First-principles data

Mn substituting for Al at the Σ5 (210)[001] symmetric tilt grain boundary in CsCl-type NiAl, substituting for Al 2.1 Å from the boundary plane, one solute atom per 0.73 nm²
functional: r2SCAN
remark: not checked against measurements
segregation energy from a substitutional site in bulk NiAl (negative if bound): 0.07 eV

Cu_Al at the CSL interface between NiAl(110) and bcc Ta(110), 1 solute per 0.70 nm², 2:3 surface unit cell match, twist angle 0°, Ta strain 0.1% and 0.1%
functional: RPBE
remark: not checked against measurements; an idealized interface, with no sites tried inside the Ta
segregation energy from a substitutional site in bulk NiAl (negative if bound) (most stable site): -0.07 eV

Cl substituted at Ni sites of the NiAl(110)/wurtzite AlN(0001̄) coincidence interface, N-terminated on the AlN side, 1 solute per 0.93 nm², 8:11 surface unit cell match, twist angle 12.4°, AlN strain 3.7% and -2.7%
functional: r2SCAN
remark: not checked against measurements; an idealized interface, with no sites tried inside the AlN; the solute relaxes over 1 Å off that site
segregation energy from a substitutional site in bulk NiAl (negative if bound) (most stable site): -3.60 eV

atom of tungsten replacing aluminum at the coincidence interface joining the (110) face of NiAl to the (0001) face of ruthenium, 1 solute per 0.93 nm², 8:15 surface unit cell match, twist angle 30°, Ru strain -0.2% and -2.2%
functional: RPBE
remark: not checked against measurements; an idealized interface, with no sites tried inside the Ru
segregation energy from a substitutional site in bulk NiAl (negative if bound) (most stable site): -0.64 eV

NiAl(110)/O-terminated α-quartz SiO₂(0001) coincidence interface with Ru substituted on Al sites, 1 solute per 1.74 nm², 15:8 surface unit cell match, twist angle 30°, SiO₂ strain 2.9% and 0.8%
functional: RPBE
remark: not checked against measurements; an idealized interface, with no sites tried inside the SiO2; the partner has distorted
segregation energy from a substitutional site in bulk NiAl (negative if bound) (most stable site): -0.28 eV